Calculated properties

crystal; space group; case; theory; average volume per atom [Å³ per atom]
triclinic HgCaBaP₂; P1; P1 configuration, 57% heteroatomic pairs; PET-MAD-S 1.6+D3(BJ) (machine-learned potential); 26
Mn6FeInO2; Fm-3m; -2.4% biaxial strain in the (001) plane; SevenNet-0 (machine-learned potential); 16